First-principles data

Calculations on Sc2ZrCo3 (P4/mmm) with GGA-PBEsol yield an average volume per atom of 15.0 A^3/atom.
With PET-OMat-S (machine-learned potential), we obtain for rhombohedral SnIn2CaO6 (R3) (at p = 12 GPa) a lowest zone-center optical phonon frequency (negative if imaginary) of 133.5 cm^-1.
With r²SCAN, we obtain for HfAl3 (Pm-3m) (at 12 GPa) a lattice parameter a of 3.942 Å, a ρ of 7.032 g/cc, a mean nearest-neighbor separation of 2.788 Å and a mean distance d_avg of the 12 nearest atoms from the Hf site of 2.788 Å. As measured, HfAl3 (I4/mmm) at ambient pressure has a density of 6.31 g/cm³ (X-ray).
With GGA-PBEsol, we obtain for CdHgZn2S4 (R3m) (-4.5% uniaxial strain along [11-20]) a lowest zone-center optical phonon frequency (negative if imaginary) of 24.78 cm^-1.
Calculations on trigonal ordered MgS0.5Te0.5 (P3m1) (ε_[0001] = -3%, uniaxial) with HSE (remark: without LO-TO splitting) yield a top zone-centre optical mode of 378 cm^-1.
With r2SCAN+rVV10, we obtain for triclinic ordered Pt5Si0.5Ge0.5 (P-1) a density of states within about 0.4 eV of the Fermi energy of 0.760 states/eV per atom.
With r2SCAN+D3(BJ), we obtain for tetragonal AlGaHgTe4 (I-4) a heat of formation of -0.40 eV per atom.
With r²SCAN, we obtain for monoclinic SnCa2GeS4 (P2/m) a heat of formation of -1.31 eV per atom.